{"formula": "baddeleyite-type HfO₂", "case": "Ti-Lu pair (Ti(Hf)–Lu(Hf)), charge -1, atom: O with 1 Ti at 1.83 Å, 1 Hf at 2.15 Å and 1 Lu at 2.21 Å, 1.8 Å from the defect", "xc": "r²SCAN", "Bader charge of O (ground state) [e]": -1.21, "change in the Bader charge of O (from the perfect crystal) [e]": 0.09}